DFT results

TiN (space group P63/mmc), on the lattice of HfN by PBE → DOS near E_F (about ±0.2 eV) 0.493 states/eV per atom
tetragonal Ba2HgCuO4 (space group No. 123), (100)-plane biaxial strain: +2.4%, cell clamped out of plane by PBEsol → DOS near E_F (about ±0.2 eV) 0.092 states/eV per atom, mean in-plane stress σ_∥ (positive = tensile) 3.471 GPa
PbCdSe2 (space group P-6m2) by r²SCAN → DOS near E_F (about ±0.2 eV) 0.306 states/eV per atom
cubic Pd (palladium) (space group No. 225) by revPBE → DOS near E_F (about ±0.2 eV) 2.267 states/eV per atom, average Fermi velocity 2.689 10⁵ m/s
Li3Sb (space group P4/mmm) by r²SCAN → DOS near E_F (about ±0.2 eV) 0.456 states/eV per atom, average Fermi velocity 5.357 10⁵ m/s
tetragonal Mn3Ag2Cu5 (space group No. 123), biaxially strained by +0.8% in the (001) plane by PBEsol → DOS near E_F (about ±0.2 eV) 0.591 states/eV per atom, degree of spin polarisation around E_F -52.63 %, maximum local spin moment 3.420 Bohr magnetons
zinc-blende Sn0.5Ge0.5 by LDA → DOS near E_F (about ±0.2 eV) 0.042 states/eV per atom, structural energy difference relative to the P3m1 form -50.18 meV/atom
α-tin (space group No. 227) by r²SCAN → DOS near E_F (about ±0.2 eV) 0.028 states/eV per atom
TiNbO4 (space group Cmmm) by PBEsol → DOS near E_F (about ±0.2 eV) 0.569 states/eV per atom
monoclinic Ti3VB4 (space group No. 6), biaxially strained by +3% in the (001) plane by AM05 → DOS near E_F (about ±0.2 eV) 0.545 states/eV per atom
CsCl-type LaAg (space group No. 221) by SCAN → DOS near E_F (about ±0.2 eV) 0.726 states/eV per atom, average Fermi velocity 5.920 10⁵ m/s
tetragonal ZnSiSb2 (space group No. 123), lattice fixed to that of ZnSiBi2 by PBE+SOC → DOS near E_F (about ±0.2 eV) 0.519 states/eV per atom
rhombohedral AlBNSb (space group No. 160) by PBEsol → DOS near E_F (about ±0.2 eV) 0.152 states/eV per atom, average Fermi velocity 5.496 10⁵ m/s
Sc2AgTiN4 (space group P-6m2), -1.5% biaxial strain in the (0001) plane, other dimensions held by SCAN → DOS near E_F (about ±0.2 eV) 0.142 states/eV per atom
orthorhombic KBiRu2O6 (space group No. 44) by r²SCAN → DOS near E_F (about ±0.2 eV) 0.288 states/eV per atom, degree of spin polarisation around E_F -99.19 %, maximum local spin moment 1.399 Bohr magnetons
monoclinic Pb2AsPS6 (space group No. 12) by PBE → DOS near E_F (about ±0.2 eV) 0.442 states/eV per atom